DFT results

the gas-phase dissociative ionization e⁻ + BFI → BF + I⁺ + 2 e⁻
functional: ωB97M-V//ωB97X-D3(BJ)
remark: not checked against measurements
thermochemical threshold energy at 0 K: 11.41 eV

N at the symmetric [1-100] tilt grain boundary with (11-22) boundary plane in hcp Ru, one solute atom per 0.95 nm²
functional: PBEsol
remark: only its sign in r2SCAN was checked against measurements
Rice-Wang change in the work of separation per solute atom (negative if embrittling) (solute at its most stable site on either fracture surface): -2.13 eV

gas-phase dissociative ionization e⁻ + AsMe2(iPr) → AsMe(iPr)⁺ + CH3 + 2 e⁻
functional: PBE0-D3(BJ)//ωB97X-D3(BJ)
remark: not checked against measurements
thermochemical threshold energy at 0 K: 10.04 eV

tetragonal (P42/nmc) Hf0.5Zr0.5O2 with Al on 12.5% of the cation sites and Ta on 12.5% of the cation sites, stress-free, one quasi-random Hf12Zr12Al4Ta4O64 cell
functional: r2SCAN
remark: the same calculation in r2SCAN+rVV10 missed its lab check; the tetragonal cell is distorted, and is tetragonal only on average
mean static permittivity (at fixed strain): 25.1
lowest principal static permittivity (at fixed strain): 16.6
middle principal static permittivity (at fixed strain): 25.3
highest principal static permittivity (at fixed strain): 33.6

gas-phase reaction Ti(N(CH3)2)2Cl2 → Ti(CH3NCH2)(N(CH3)2)Cl2 + H
functional: ωB97M-V//PBE0-D3(BJ)
remark: not checked against measurements; unsure, as CCSD(T) disagrees
reaction enthalpy at 298 K: 314.4 kJ/mol

Re on Mo's site in free-standing monolayer MoS2 (2H) under 4% biaxial tension
functional: rev-vdW-DF2
remark: depends on the cell's size; such values missed their lab check
transition level above valence band (+1/0): 0.45 eV
transition level below conduction band (+1/0): 0.45 eV
transition level relative to the vacuum level (+1/0): -5.49 eV

intermediate in the aqueous cleavage of the Si-Si bond of Si(OH)3-SiH2CH3 (a cluster model of carbon-doped silicon) by OH⁻, 3 further explicit waters, etchant at 1 mol/L, associative path; at this point: adduct
functional: B3LYP-D4/C-PCM
Si-Si distance (bond to the leaving group): 2.358 Å

freestanding (011)-oriented antipolar Pbca ZrO₂ thin film with a thickness of 8 cation layers, indexed on a 10.1 × 5.3 × 5.1 Å cell, with 3 H2O taken up on each face per 74 Å² cell
functional: PBEsol on r2SCAN+rVV10 geometries
remark: not checked against measurements
energy relative to the bulk monoclinic (P21/c) phase and free H2O at 0 K: 179.1 meV per cation
energy of the crystal that it was cut from relative to the bulk monoclinic (P21/c) phase: 41.0 meV per cation

a shorted capacitor of wurtzite AlN (0001) between CoSi2(110) electrodes, 8 cation planes thick, fluorite-type CoSi2 strained to fit the film, abrupt single-domain model
functional: PBEsol with a finer k-mesh on r2SCAN+rVV10 geometries
remark: the same calculation in HSE06 missed its lab check
electron barrier (interface that the polarization points away from): 1.36 eV
electron barrier (interface that the polarization points toward): 2.38 eV
hole barrier (interface that the polarization points away from): 2.89 eV
hole barrier (interface that the polarization points toward): 1.87 eV

the gas-phase dissociative electron attachment e⁻ + SiH2Br2 → SiHBr2 + H⁻
functional: CCSD(T)//ωB97X-D3(BJ)
remark: not checked against measurements
thermochemical threshold energy at 0 K: 3.10 eV

zinc-blende SiC, interstitial H atom, charge +1
functional: r2SCAN
remark: rough, as an atom is too loosely held to be harmonic; its structure depends on the supercell's size
stretching force constant between H and C (the nearest C): 24.7 eV/Å²
stretching force constant between H and Si (the nearest Si): 5.2 eV/Å²
stretching force constant between H and Si (the 2nd to 3rd nearest Si): 3.0 eV/Å²
stretching force constant between H and C (the 2nd nearest C): 0.2 eV/Å²
stretching force constant between H and C (the 3rd to 4th nearest C): 0.0 eV/Å²

pristine iridium (111) substrate, surface Ir atom (bonded to 9 Ir, and to C of the adsorbate; 0.2 Å above the adsorbate-free surface's top heavy atom; one of 2 alike) beside reacted Cr(CO)6 (split into C4CrO4 (on Ir) and 2 × CO (on Ir)), coverage 0.98 per nm²
functional: PBEsol ΔSCF on r2SCAN+rVV10 geometries
remark: its lab check passed, but had no case like this; other products may be lower
core-level Ir 4f7/2 binding energy (from the Fermi level, calibrated to one measured line): 61.03 eV
core-level Ir 4f7/2 binding-energy shift (relative to the substrate's own line): 0.23 eV

Ti(NH₃)Br₂* → Ti(NH₃)Br* + Br* on N/Ti-terminated TiN(100)
functional: RPBE//rev-vdW-DF2
remark: this method puts whole depositions too far uphill
reaction energy (each species adsorbed separately): 0.90 eV

gaseous CH3OCH2CH(CH3)OCO
functional: ωB97M-V//ωB97X-D3(BJ)
remark: not checked against measurements
adiabatic electron affinity: 1.52 eV

gaseous As(OEt)2, name: diethoxoarsenic
functional: ωB97X-D3(BJ)
Hirshfeld charge on the As atom: 0.29 e
Hirshfeld charge on each ethoxo ligand: -0.15 e
Hirshfeld spin population on the As atom: 0.81
Hirshfeld spin population on each ethoxo ligand: 0.09

wet-etch step in which aqueous F⁻ breaks the Ge-O bond of the GeO₂ cluster model GeCl(OH)₂-OGeH₃, 3 further explicit waters, etchant at 1 mol/L, an alternative to the lowest path found, associative path
functional: PBE0-D3(BJ)/SMD//B3LYP-D4
remark: this method missed its lab check
Gibbs energy barrier at 25 °C (largest rise from the reactants or any minimum reached first): 70.4 kJ/mol

amorphous oxide with a metal composition of In:Ga:Zn = 4:1:1, Zn atom (bonded to 4 O; 3.59 Å from the defect) at an O vacancy holding one H (charge -1; as H on metal; the missing O was bonded to 4 In; nearest metals Ga at 1.7 Å, In at 1.7 Å, In at 1.8 Å, In at 3.2 Å and Zn at 3.6 Å)
functional: LAK on r2SCAN geometries
remark: such values missed their lab check; a learned potential made the glass; it may ionize in a larger cell; metals trap two of the electrons, and in HSE06 such forms are almost never as stable as charge +1
quadrupole coupling C_Q of ⁶⁷Zn: -36.4 MHz

an adlayer of C6H6 on Si-terminated hexagonal MoSi2(10-11), 1.07 nm² cell
functional: optB88-vdW//rev-vdW-DF2
remark: not checked against measurements
mean adsorption energy per adsorbate (negative if bound) (1.9 per nm²): -0.01 eV

tetragonal WSi₂ (I4/mmm, #139), freestanding 1.78-nm-thick (101)-oriented thin film, 18 atomic layers, both faces Si-terminated and cut 0.99 Å above the next W layer
functional: r2SCAN
relaxed interlayer spacing (layers 1 and 2 from the top): 0.959 Å
relaxed interlayer spacing (layers 2 and 3 from the top): 0.868 Å
relaxed interlayer spacing (layers 3 and 4 from the top): 1.012 Å

gas-phase dissociative ionization e⁻ + Zr(OMe)4(CO) → Zr(OMe)4 + CO⁺ + 2 e⁻
functional: B2GP-PLYP-D3(BJ)//ωB97X-D3(BJ)
remark: not checked against measurements
thermochemical threshold energy at 0 K: 14.13 eV

BeO (P63mc), I2 stacking fault on (0001), under 2% tensile biaxial strain in the plane
functional: HSE06 on r2SCAN geometries
step in an electron's potential energy across the fault (going towards the cation face): -0.332 eV

quartz (SiO₂) (P3₂21, #154), O self-interstitial, net spin 1 μB at charge -1 and 0 μB at charge -2, in a metastable form at charge -1
functional: HISS
remark: such values missed their lab check
vertical emission energy if radiative (electron capture at charge -1): 1.59 eV
vertical photoionization energy (electron release from charge -2): 5.93 eV
vertical emission energy if radiative (hole capture at charge -2): 3.04 eV
vertical photoionization energy (hole release from charge -1): 7.38 eV

dissociative electron capture by gaseous S₂F₂ to give SSF + F⁻, parent molecule: disulfur difluoride
functional: B2GP-PLYP-D3(BJ)//ωB97X-D3(BJ)
remark: not checked against measurements
thermochemical threshold energy at 0 K: -0.32 eV

sapphire (Al₂O₃), F–F defect pair (F_O–F_O), charge 0, atom: F with 2 Al at 1.74 to 1.82 Å, part of the defect
functional: PBEsol ΔSCF on r2SCAN geometries
remark: such values missed their lab check, which had only other elements
core-level F 1s binding-energy shift (relative to F on O's site at charge +1): -1.96 eV

amorphous In-Ga-Zn oxide (In:Ga:Zn = 10:1:1), O atom (neighbours In at 2.13 Å (which has 5 O), In at 2.16 Å (5 O), In at 2.28 Å (6 O), In at 2.42 Å (5 O); 2.72 Å from the defect) at an O vacancy (charge 0; the missing O was bonded to 4 In; nearest metals In at 1.9 Å, In at 2.1 Å, In at 2.3 Å, In at 2.3 Å and In at 3.4 Å), 1 eV broadening, energy scale calibrated to ZnO's measured peak
functional: r2SCAN with half a core hole
remark: not checked against measurements; a learned potential made the glass
peak cross-section of the O K-edge absorption (1st of 4 peaks): 0.96 Mb
peak cross-section of the O K-edge absorption (2nd of 4 peaks): 0.64 Mb
peak cross-section of the O K-edge absorption (3rd of 4 peaks): 0.99 Mb
peak cross-section of the O K-edge absorption (4th of 4 peaks): 0.39 Mb

gas-phase dissociative ionization e⁻ + MeC≡CMe → CH3CC + CH3⁺ + 2 e⁻, parent molecule: 2-butyne
functional: PBE0-D3(BJ)//ωB97X-D3(BJ)
thermochemical threshold energy at 0 K: 15.43 eV

Si(111), with one H on each top Si atom, etch step (*Si)Ge(OH)3 + HF(g) + H2O(g) → *SiH + GeF(OH)3(g) + H2O(g) (HF breaking the last Ge-Si back bond, with H2O as the proton's relay), 1.15 nm² cell
functional: r2SCAN+rVV10
lower bound on the transition state's imaginary frequency: 1016 cm-1

bare W(110), reaction AlMe2(OiPr) → AlC4H10O* + CH3* (AlMe2(OiPr) = isopropoxodimethylaluminium) at a full inhibitor layer of (dimethylamino)trimethylsilane (bound by SiMe3(NMe2) → SiC5H14N* + ½ H2; 2.0 per nm²), 1.48 nm² cell, gas at 10 Pa
functional: transition-state theory on rev-vdW-DF2//r2SCAN+rVV10
remark: not checked against measurements; from a constrained structure, not a true saddle; the top may be a constrained point on the way into the layer; with estimated vibrations
log10 of the rate constant of the reaction from the adsorbed state in s⁻¹ (250 °C): 1.5

a-InGaZnO₄, O atom (neighbours Ga at 1.87 Å (which has 4 O), Ga at 1.93 Å (4 O), Ga at 1.93 Å (4 O)), defect-free, quenched sample 3, 1 eV broadening, energy scale calibrated to ZnO's measured peak
functional: LAK with a full core hole on r2SCAN geometries
remark: such values missed their lab check; a learned potential made the glass
onset of the O K-edge absorption (where the cross-section reaches 0.25 Mb): 532.91 eV
centroid of the O K-edge absorption (over 528 to 548 eV): 538.69 eV
peak energy of the O K-edge absorption (1st of 3 peaks): 534.5 eV
peak energy of the O K-edge absorption (2nd of 3 peaks): 541.0 eV
peak energy of the O K-edge absorption (3rd of 3 peaks): 545.6 eV

hexagonal GaN (P6₃mc, #186), wurtzite structure, in compression along [10-10], other stresses relaxed
functional: r2SCAN
Young's modulus (at small strain): 302 GPa

unsupported 6-cation-layer ZrO₂ (101) slab cleaved from the tetragonal P42/nmc phase, indexed on a 3.6 × 3.6 × 5.2 Å cell, bare, doped with 1 Sr for Zr and 1 O vacancy per 45 Å² cell, dopants in the second cation layer
functional: one-shot HSE06 on r2SCAN+rVV10 orbitals and geometries
remark: the same calculation in r2SCAN+rVV10 missed its lab check; the doped film is only metastable with the dopants in the middle
segregation energy from the film's middle (negative if favorable): -0.750 eV per Sr

unsupported 6-cation-layer slab model of the rutile (P42/mnm) TiO₂ (100) surface, 2×2 cell, with 3 NH3 taken up on each face per 54 Å² cell
functional: r2SCAN+rVV10
remark: not checked against measurements
polar displacement of the cations relative to the anions in the film's middle (in-plane magnitude): 0.070 Å
polar displacement of the cations relative to the anions in the film's middle (out-of-plane magnitude): 0.000 Å